| crystal | space group | case | theory | remark | result |
|---|---|---|---|---|---|
| LaFeO3 | Pnma | S substituting for O (5-fold site), 1 in 24 | r²SCAN | doubtful | total spin magnetic moment of the cell 26.64 Bohr magnetons |
| Ba2CdSb2 | Ibam | - | PBEsol+D3(BJ) | doubtful: it includes the strain energy of another functional's geometry | formation energy from the elements -0.83 eV/atom |